Crystal; Space group; System; Theory; Remark; Structural relaxation energy of the q = -1 state from the atomic positions of the q = -2 state [eV]; Structural relaxation energy of the q = -2 state from the atomic positions of the q = -1 state [eV]
zinc-blende GaAs; F-43m; Si on As's site next to a vacancy of As, net spin 1 μB at charge -1 and 0 μB at charge -2, in a metastable form at charge -1; HSE06; "one charge is never the lowest (negative U); the pair isn't bound at some charges; such values missed their lab check"; 0.50; 0.54